First-principles data

[PBEsol] SrLaCu2As2 in P-3m1, neutral interstitial Xe, 24-atom supercell, elemental reference states: formation energy E_f = 6.38 eV
[r2SCAN+rVV10] Y8CGe3Te4 in R-3m, neutral Te vacancy (site 2 of 2), 32-atom supercell, elemental reference states: formation energy E_f = 4.03 eV
[PET-OMat-S (machine-learned potential)] Zr6Al2P in P-62m, neutral Zr interstitial, 27-atom cell, from the pure elements: formation energy E_f = 2.07 eV
[r2SCAN+SOC] Rh5AuIn4 in P4/mmm, neutral antisite Rh on the Au sublattice, 40-atom supercell, elemental reference states (remark: doubtful: it includes the strain energy of another functional's geometry): formation energy E_f = 0.85 eV
[HSE06] Cu2Ti3O8 in C2/m, neutral Ti vacancy (site 1 of 2), 26-atom supercell, elemental reference states (remark: not the ground state; doubtful: it includes the strain energy of another functional's geometry): formation energy E_f = 15.40 eV
[PET-OMat-S+D3(BJ) (machine-learned potential)] In3Ga4P4As3 in R3m, neutral Ga vacancy (next to 4 As), 42-atom supercell, elemental reference states: formation energy E_f = 1.80 eV
[PBEsol] YCuF6 in R-3, neutral Y-on-Cu antisite, 32-atom cell, from the pure elements: formation energy E_f = -10.38 eV
[HSE06] Mg14GaSn in P-6m2, neutral Mg vacancy (next to 1 Ga, 10 Mg and 1 Sn), 32-atom supercell, elemental reference states (remark: doubtful: it includes the strain energy of another functional's geometry): formation energy E_f = 0.69 eV
[LDA] InGaSb2 in Pm, neutral Sb vacancy (site 2 of 6), 24-atom supercell, elemental reference states (remark: doubtful: it includes the strain energy of another functional's geometry): formation energy E_f = 2.37 eV
[r²SCAN] In3Ga3PSb5 in Cm, neutral antisite P on the Sb sublattice (site 4 of 5), 36-atom supercell, elemental reference states: formation energy E_f = -0.27 eV
[SevenNet-0 (machine-learned potential)] Ta2CrS6 in C2/m, neutral Ta vacancy, 36-atom supercell, elemental reference states (remark: doubtful: it includes the strain energy of another functional's geometry): formation energy E_f = 4.08 eV
[PBEsol] Cr4AuGaC2 in P-6m2, neutral Cr vacancy (site 2 of 2), 32-atom cell, from the pure elements: formation energy E_f = 1.57 eV
[r2SCAN+SOC] Hf3Ti2C2N3 in Imm2, neutral Hf vacancy (site 3 of 3), 50-atom cell, from the pure elements (remark: doubtful: it includes the strain energy of another functional's geometry): formation energy E_f = 4.09 eV
[PBEsol] Sb4O5Br2 in P21/c, neutral Sb vacancy (3-fold site), 44-atom cell, from the pure elements: formation energy E_f = 4.20 eV
[r2SCAN+SOC] RuPdGa2 in Fm-3m, neutral Ga-on-Pd antisite, 32-atom cell, from the pure elements: formation energy E_f = 2.62 eV
[PET-MAD-S 1.6 (machine-learned potential)] Ge7S2SeTe4 in Cm, neutral antisite S on the Ge sublattice (site 7 of 7), 42-atom supercell, elemental reference states: formation energy E_f = 0.85 eV
[r²SCAN] HgZn3S2Se2 in P3m1, neutral antisite Se on the S sublattice (site 2 of 4), 48-atom supercell, elemental reference states: formation energy E_f = 0.22 eV
[r²SCAN] VW3N4 in Pmm2, neutral N vacancy (next to 2 V and 4 W), 32-atom supercell, elemental reference states: formation energy E_f = 0.95 eV
[PBEsol] La3Pt2Pd2Ge4 in Immm, neutral antisite Pt on the Ge sublattice (3-fold site), 33-atom supercell, elemental reference states: formation energy E_f = 0.25 eV
[r²SCAN] Zr10CrSb4As in C2, neutral antisite As on the Sb sublattice, 32-atom supercell, elemental reference states: formation energy E_f = -0.46 eV
[PBEsol] hexagonal close-packed barium, neutral Ba vacancy, 36-atom supercell, elemental reference states: formation energy E_f = 1.17 eV
[PET-MAD-S 1.6 (machine-learned potential)] CaRh3Sn2 in P6mm, neutral antisite Sn on the Rh sublattice, 36-atom supercell, elemental reference states: formation energy E_f = 1.26 eV
[r²SCAN] TiMnPd6 in P4/mmm, neutral Pd vacancy (next to 8 Pd and 4 Ti), 32-atom cell, from the pure elements: formation energy E_f = 1.73 eV
[MS-PBEl] SrMgCu10 in Pmmm, neutral Cu vacancy (site 5 of 5), 24-atom supercell, elemental reference states (remark: doubtful: it includes the strain energy of another functional's geometry): formation energy E_f = 1.12 eV